AlWN3 (P21/m) / PBEsol / GH 36.86 GPa / polycrystalline Young's modulus (Hill) 90.46 GPa / Poisson's ratio from the Hill-averaged bulk and shear moduli 0.227 / aggregate compressional wave velocity VP 3.995 km s⁻¹ / polycrystalline transverse sound velocity 2.373 km s⁻¹